Calculated properties

| crystal | space group | system | theory | result | observed |
|---|---|---|---|---|---|
| Ta3Nb2C2N3 | P3m1 | - | TM | density of states within about 0.4 eV of the Fermi level 0.456 states/eV per atom | - |
| tetragonal CdS2Sn | P4/mmm | In(Sn), sublattice concentration 1/8 | SCAN | density of states within about 0.4 eV of the Fermi level 0.149 states/eV per atom | - |
| tetragonal GaGeLaRh2 | I4mm | Ge(Rh)^{×}, calculated in a cell of 25 atoms | DFT-PBEsol | density of states within about 0.4 eV of the Fermi level 0.573 states/eV per atom | - |
| orthorhombic AsIn4N2Sb | Pmm2 | Vac(As)^{×}, calculated in a cell of 32 atoms | DFT-r2SCAN | density of states within about 0.4 eV of the Fermi level 0.153 states/eV per atom | - |
| tetragonal Al6CoNi3Ru2 | P4mm | Vac(Ni)^{×} (next to 8 Al, 1 Co and 5 Ni), calculated in a cell of 48 atoms | DFT-PBEsol | density of states within about 0.4 eV of the Fermi level 0.461 states/eV per atom | - |
| cubic CuTi3 | Pm-3n | B(i)^{×}, calculated in a cell of 32 atoms | DFT-HSE06 | density of states within about 0.4 eV of the Fermi level 0.662 states/eV per atom | - |
| Sr2VNbO6 | C2/m | - | DFT-PBEsol | density of states within about 0.4 eV of the Fermi level 0.343 states/eV per atom; spin polarisation near the Fermi level 39.60 %; largest spin moment on one atom 0.742 μB | - |
| tetragonal Au4Pt5 | I4/mmm | Vac(Au)^{×}, calculated in a cell of 27 atoms | DFT-HSE06 | density of states within about 0.4 eV of the Fermi level 0.636 states/eV per atom | - |
| Au2AgAl | P4/mmm | - | HSEsol | density of states within about 0.4 eV of the Fermi level 0.248 states/eV per atom | - |
| tetragonal Au2RhY | P4/mmm | - | HSEsol | density of states within about 0.4 eV of the Fermi level 0.143 states/eV per atom | - |
| orthorhombic Au3Y4Zn | Pmm2 | Vac(Y)^{×} (next to 3 Au and 4 Zn), calculated in a cell of 32 atoms | DFT-PBEsol | density of states within about 0.4 eV of the Fermi level 0.796 states/eV per atom | - |
| La2Ir4ZnGe3 | P-4m2 | neutral La vacancy, 30-atom cell | HISS | density of states within about 0.4 eV of the Fermi level 0.377 states/eV per atom | - |
| NbWIr6 | P-6m2 | - | DFT-r2SCAN | density of states within about 0.4 eV of the Fermi level 0.442 states/eV per atom | - |
| K2NiF4-type O4RuSr2 | - | Cl(O) (next to 2 Ru), 5% Cl-doped | DFT-r2SCAN | density of states within about 0.4 eV of the Fermi level 0.443 states/eV per atom | - |
| tetragonal Ni2PdSn | P4/mmm | In(Sn), 12.5% In-doped | DFT-r2SCAN | density of states within about 0.4 eV of the Fermi level 0.805 states/eV per atom | - |
| C14 Be2W | P6_3/mmc | Ta(W), sublattice concentration 1/12 | DFT-PBEsol | density of states within about 0.4 eV of the Fermi level 0.267 states/eV per atom | - |
| tetragonal Co2MgV | P4/mmm | - | r2SCAN+rVV10 | density of states within about 0.4 eV of the Fermi level 0.529 states/eV per atom; spin polarisation near the Fermi level 30.00 %; largest spin moment on one atom 1.083 μB | - |
| orthorhombic Ir3RuSi4Y2 | C222 | Sb(Si) (site 2 of 3), sublattice concentration 1/12 | vdW-DF-cx | density of states within about 0.4 eV of the Fermi level 0.467 states/eV per atom | - |
| Ta3Mo5 | Cmmm | neutral Mo-on-Ta antisite (site 1 of 2), 32-atom cell | DFT-HSE06 | density of states within about 0.4 eV of the Fermi level 0.447 states/eV per atom | - |
| B2 RhSm | - | - | DFT (LDA) | density of states within about 0.4 eV of the Fermi level 4.292 states/eV per atom; spin polarisation near the Fermi level 87.73 %; largest spin moment on one atom 5.443 μB | - |
| hexagonal CoSb3Zr5 | P6_3/mcm | Ta(Zr) (17-fold site), sublattice concentration 1/20 | DFT-HSE06 | density of states within about 0.4 eV of the Fermi level 0.491 states/eV per atom | - |
| A15 Nb3Pt | - | Al(Nb), sublattice concentration 1/24 | r2SCAN+D3(BJ)-ATM | density of states within about 0.4 eV of the Fermi level 0.924 states/eV per atom | - |
| tetragonal Hf3Te2 | I4/mmm | - | DFT (LDA) | density of states within about 0.4 eV of the Fermi level 0.633 states/eV per atom | - |
| cubic CoFe | Pm-3m | - | DFT (LDA) | density of states within about 0.4 eV of the Fermi level 1.067 states/eV per atom; spin polarisation near the Fermi level -66.94 %; largest spin moment on one atom 2.560 μB | ordered moment 2.9 μB (for Fe) |